Computed values

Q: What does r²SCAN+D3(BJ) give for the silver iridium sulfide AgIrS$_2$ (P$\bar{3}$m1) (remark: without LO-TO splitting)?
A: The top optical phonon is 338 cm-1.